First-principles data

rutile titanium dioxide [P42/mnm, #136], substitutional Ir on the Ti site (Ir_Ti), charge +3, spin 1, about D2h symmetry, nucleus: Ir with 6 O at 1.88 to 1.89 Å, part of the defect and with the most spin
functional: DD-PBE0 on HSE06 geometries
remark: transition-metal guests' couplings missed their lab check; the ground state is unsure; the orbital term is left out, and may be large; the isotropic part lacks core polarization
anisotropic ¹⁹³Ir hyperfine constant b (A∥ = a + 2b): 8.55 MHz

alpha-quartz silica [P3221, #154], Ir interstitial (Ir_i), charge 0, spin 1/2, about C1 symmetry, nucleus: Ir with 2 O at 1.97 to 2.11 Å and 1 Si at 2.25 Å, part of the defect and with the most spin
functional: r2SCAN on HSE06 geometries
remark: transition-metal guests' couplings missed their lab check; the orbital term is left out, and may be large; the isotropic part lacks core polarization; in a test radical the isotropic part was over 25% off the all-electron value
anisotropic ¹⁹³Ir hyperfine constant b (A∥ = a + 2b): -11.4 MHz

zinc oxide, substitutional Ir on the Zn site (Ir_Zn), charge 0, spin 3/2, about C3v symmetry, nucleus: Ir with 4 O at 2.13 to 2.15 Å, part of the defect and with the most spin
functional: DD-PBE0 on HSE06 geometries
remark: transition-metal guests' couplings missed their lab check; the orbital term is left out, and may be large; the isotropic part lacks core polarization
anisotropic ¹⁹³Ir hyperfine constant b (A∥ = a + 2b): 0.92 MHz

gallium arsenide, substitutional Ir on the Ga site (Ir_Ga), charge 0, spin 1, about Cs symmetry, nucleus: Ir with 4 As at 2.38 to 2.41 Å, part of the defect and with the most spin
functional: r2SCAN on HSE06 geometries
remark: transition-metal guests' couplings missed their lab check; the ground state is unsure; the orbital term is left out, and may be large; the isotropic part lacks core polarization; in a test radical the isotropic part was over 25% off the all-electron value
anisotropic ¹⁹³Ir hyperfine constant b (A∥ = a + 2b): -9.80 MHz